First-principles data

With PBEsol+D3(BJ), we obtain for CsRbCa2As2 (space group P4mm) a hole effective mass (harmonic mean over directions) of 0.733 m_0.

Calculations on ScIn2AlN4 (space group R3m) with vdW-DF3-opt2 yield a hole effective mass (harmonic mean over directions) of 0.620 m_0.

With PBEsol, we obtain for triclinic Ba$_{2}$LiAgHfS$_{5}$ (space group No. 2) a hole effective mass (harmonic mean over directions) of 0.688 m_0.

With r²SCAN, we obtain for LiNbO3-type zinc metagermanate (space group No. 161) a hole effective mass (harmonic mean over directions) of 2.458 m_0.

With r²SCAN, we obtain for Mg5STe4 (space group Imm2) a hole effective mass (harmonic mean over directions) of 0.616 m_0.

Calculations on TlIn3ZrTe4 (space group P-1) with r²SCAN (remark: doubtful: the gap is so narrow that the bands may be inverted) yield a hole effective mass (harmonic mean over directions) of 0.469 m_0.

With MS-PBEl, we obtain for Cs2LiFeCl6 (space group Fm-3m) (remark: not the ground state; doubtful) a hole effective mass (harmonic mean over directions) of 1.287 m_0.

Calculations on a free-standing 2D crystal of hexagonal molybdenum ditelluride (space group No. 187) (4L) with r2SCAN+rVV10 (remark: doubtful) yield a hole effective mass (harmonic mean over directions) of 2.588 m_0.

Calculations on monoclinic Al$_{4}$AsPSb$_{2}$ (space group No. 5) with rSCAN yield a hole effective mass (harmonic mean over directions) of 0.297 m_0.

Calculations on trigonal CaMg$_{5}$P$_{4}$ (space group No. 164) with PBEsol yield a hole effective mass (harmonic mean over directions) of 0.309 m_0, a Hill shear modulus of 35.54 GPa, a VRH-averaged elastic modulus E of 89.46 GPa, an elastic stiffness constant C$_{11}$ of 117.0 GPa and an elastic stiffness constant C$_{12}$ of 49.75 GPa.

Calculations on YInSe3 (space group P3m1) with rVV10 yield a hole effective mass (harmonic mean over directions) of 0.481 m_0, a Hill shear modulus of 15.74 GPa, a VRH-averaged elastic modulus E of 41.28 GPa, an elastic stiffness constant C$_{11}$ of 71.30 GPa and an elastic stiffness constant C$_{12}$ of 28.18 GPa.

Calculations on rhombohedral CsLaTe$_{2}$ (space group No. 160) with PBEsol (remark: doubtful) yield a hole effective mass (harmonic mean over directions) of 0.583 m_0.

Calculations on monoclinic AgCdInS$_{3}$ (space group No. 8) with r²SCAN (remark: doubtful) yield a hole effective mass (harmonic mean over directions) of 0.981 m_0.

Calculations on tetragonal KIn$_{2}$ClBr$_{2}$ (space group No. 139) with HLE16 yield a hole effective mass (harmonic mean over directions) of 0.524 m_0.

With rVV10, we obtain for a free-standing 2D crystal of rhombohedral Th$_{2}$S$_{2}$SeH$_{2}$ (space group No. 166) (2L) (remark: doubtful) a hole effective mass (harmonic mean over directions) of 1.020 m_0.

With r²SCAN, we obtain for Ta2Ir2AlSb (space group I-42d) a hole effective mass (harmonic mean over directions) of 0.543 m_0.